DFT results

We ran HSE06 hybrid DFT on Ba2Bi2NiO12Te2 (R-3, #148) and found that its total magnetic moment per atom is 0.11 μB/atom.

When a neutral Co vacancy (V_Co) (14-fold site) in CoGePt (P3m1, #156) (supercell of 36 atoms) is calculated with DFT (PBEsol) (remark: doubtful: the cells may be in different spin or electronic states, so their differences needn't come from the stated change), the spin polarisation of the electronic states near the Fermi level is -4.88 %, the net spin magnetisation per cell is 1.588 μB and the highest spin moment of any atom is 0.775 μB.

When a (010) slab of Al4As3InSb2 (Imm2, #44) (4.2 Å slab) is calculated with r2SCAN meta-GGA, the conduction band minimum below the vacuum level is 3.60 eV.

We ran r2SCAN meta-GGA on a (010) slab of ordered LaP0.2As0.8 (Immm, #71) (12.2 Å slab) and found that its mean nearest-neighbor separation is 3.021 Å, its height difference between the highest and lowest nuclei in the film is 9.253 Å and its shortest interatomic distance is 2.957 Å.